Mg3Cd3SeSTe4 (space group Cm)
functional: DFT-PBEsol
mean electron effective mass: 0.12 m_e

BaAu₂SiSe₄ (space group I222, no. 23), Sb incorporated on the Si sublattice (Sb_{Si}), 1 in every 4 substituted
functional: DFT-PBEsol
substitution energy: 1.6 eV

CaY₂Ru (110) (space group P4/mmm, no. 123), film 4.8 angstroms in thickness
functional: DFT-r2SCAN
work function: 3.1 eV

TiNiAl₆ (010) (space group C2/m, no. 12), film 7.8 angstroms in thickness
functional: DFT (LDA)
density of states within about 0.2 eV of the Fermi level: 0.664 states/eV per atom

CrCoP (space group Pnma, no. 62), Te incorporated on the P sublattice (Te_{P}), 1 in every 8 substituted
functional: DFT-r2SCAN
density of states within about 0.4 eV of the Fermi level: 0.821 states/eV per atom
spin polarisation near the Fermi level: 28.74 %
net spin moment of the cell: 22.09 μB
largest spin moment on one atom: 2.668 μB

rock-salt indium phosphide, Au incorporated on the In sublattice (Au_{In}), 1 in every 27 substituted
functional: DFT-r2SCAN
remark: doubtful
density of states within about 0.4 eV of the Fermi level: 0.383 states/eV per atom

chalcopyrite silver indium sulfide, Zr incorporated on the Ag sublattice (Zr_{Ag}), 1 in every 10 substituted
functional: AM05
remark: doubtful: the moment doesn't fit the electron count, so bands are partly filled on this k-mesh
net spin moment of the cell: 2.041 μB
largest spin moment on one atom: 0.873 μB

Sr₅Sn₃ (space group Fmmm, no. 69), Sb incorporated on the Sn sublattice (Sb_{Sn}) (8-fold site), 1 in every 12 substituted
functional: SCAN+rVV10
remark: doubtful: it includes the strain energy of another functional's geometry
substitution energy: -1.0 eV

Sr₂Pd₄P₃ (100) (space group I4̄m2, no. 119), film 8.4 angstroms in thickness
functional: r2SCAN+rVV10
density of states within about 0.2 eV of the Fermi level: 0.426 states/eV per atom

Sr₃ZrFe₂O₉ (space group P3̄m1, no. 164), neutral Fe vacancy defect (Vac_{Fe}), 45-atom supercell, elemental reference states
functional: DFT-PBEsol
formation energy: 5.5 eV

TlSe-type In₀.₅Ga₀.₅Te (space group I4/mcm, no. 140), Ni incorporated on the Ga sublattice (Ni_{Ga}), 1 in every 8 substituted
functional: DFT-r2SCAN
remark: doubtful: the moment doesn't fit the electron count, so bands are partly filled on this k-mesh
net spin moment of the cell: 1.903 μB
largest spin moment on one atom: 1.107 μB

YAsS (space group Pnma, no. 62), P incorporated on the S sublattice (P_{S}), 1 in every 16 substituted
functional: r2SCAN+D3(BJ)
remark: doubtful
net spin moment of the cell: 1 μB